First-principles data

Formula & Symmetry & Case & Theory & Remark & Formation energy [eV] \\
\hline
In2AlGaAs3Sb & Pm & neutral In-on-Sb antisite, 32-atom cell, from the pure elements & LDA & - & 1.19 \\
LaOI & P4/nmm & neutral lithium at an interstitial site, 24-atom cell, from the pure elements & PBE & doubtful: it includes the strain energy of another functional's geometry & 1.14 \\